DFT results

the reaction Mo(CH3C(O)CHC(CH2)O)* → Mo* + CH3C(O)CHC(CH2)O* on Mo(111)
functional: RPBE//rev-vdW-DF2
remark: this method puts whole depositions too far uphill
reaction energy (each species adsorbed separately): 0.00 eV

Co(0001) with 1.2 Cl per nm² on its terrace, etch step *CoCl2 + *Cl → CoCl3(g) (the Co is an adatom, and takes Cl from the terrace), 0.84 nm² cell
functional: rev-vdW-DF2//r2SCAN+rVV10
remark: not checked against measurements; the open-shell product is less sure
reaction energy (to the separated products): 4.33 eV
desorption energy of the gaseous product: 3.99 eV

clean Pt(111) surface, reaction Mo(NMe2)4 → C8H23MoN4* + H* (by C-H scission; Mo(NMe2)4 = tetrakis(dimethylamido)molybdenum), in-plane cell area 1.07 nm²
functional: r2SCAN+rVV10
remark: not checked against measurements; its electronic state is in doubt
reaction energy (from the separated reactants to the adsorbed products): -4.24 eV

surface reaction Al(CH$_{3}$CH(CH$_{2}$)CH$_{3}$)2F(ads) → Al(CH$_{3}$CH(CH$_{2}$)CH$_{3}$)2(ads) + F(ads) on Al$_{3}$Ta(110) with Al termination
functional: optB88-vdW//rev-vdW-DF2
remark: this method puts whole depositions too far uphill
reaction energy (each species adsorbed separately): 0.68 eV

reaction Al(CH3)3* + TiI4* → Al(CH3)3I* + TiI3* on the Al-terminated Al3Ti(110) surface
functional: r2SCAN+rVV10//rev-vdW-DF2
remark: this method puts whole depositions too far uphill; may include the slab's own magnetism
reaction energy (each species adsorbed separately): 0.47 eV

O-transfer step from adsorbed IrO(CH$_{2}$CHCHCH$_{2}$) to the Ir(111) surface, IrO(CH$_{2}$CHCHCH$_{2}$)* → Ir(CH$_{2}$CHCHCH$_{2}$)* + O*
functional: rev-vdW-DF2
remark: this method puts whole depositions too far uphill
reaction energy (each species adsorbed separately): 0.01 eV

the reaction CH3C(C)CC(CH2)CH2* + O* → CH3C(C)CC(CH)CH2* + OH* on Ru(10-15)
functional: r2SCAN+rVV10//rev-vdW-DF2
remark: not checked against measurements
reaction energy (each species adsorbed separately): 0.29 eV

surface reaction H$_{2}$O(ads) + O(ads) → 2 OH(ads) on Rh(111)
functional: RPBE//rev-vdW-DF2
remark: not checked against measurements
reaction energy (each species adsorbed separately): 0.53 eV

H-transfer step from adsorbed NH$_{2}$ to the W(110) surface, NH$_{2}$* → NH* + H*
functional: RPBE//rev-vdW-DF2
remark: not checked against measurements
reaction energy (each species adsorbed separately): -0.89 eV

non-crystalline Al$_{2}$O$_{3}$ with 7.2 surface OH groups per square nanometer, reaction MoCl5 → MoCl4* + Cl* at a full inhibitor layer of 1-octanethiol (bound by OctSH + OH* → C8H17S* + H2O; 4.5 per nm²), less one molecule per cell,, in-plane cell area 1.11 nm²
functional: r2SCAN+rVV10
remark: not checked against measurements; a product has no bond to the surface, and might desorb; a surface atom is drawn up, over an unknown barrier; one patch of a glass that a learned potential made; the slab has a lower form
reaction energy (from the separated reactants to the adsorbed products): -0.64 eV

GaN(0001) surface with 3/4 ML OH and 1/4 ML H$_{2}$O atop the surface Ga atoms, etch step *Ga + *OH + HCl(g) → *Ga-Cl + H2O(g) (HCl turning OH into H2O), 1.05 nm² slab cell
functional: HSE06-D3(BJ)//r2SCAN+rVV10
remark: not checked against measurements; other bonds change too; the polar slab has an unscreened field; the surface is metastable, as it has a lower form
reaction energy (from the separated reactants to the separated products): -0.35 eV
reaction energy (from the separated reactants to the adsorbed products, before desorption): -0.74 eV

Nb(110) with 0.8 Cl/nm² on the terrace, etch step *Nb + *Cl → NbCl(g) (the Nb is an adatom, and takes Cl from the terrace), 1.23 nm² slab cell
functional: r2SCAN+rVV10
remark: not checked against measurements
reaction energy (to the adsorbed products, before desorption): 0.25 eV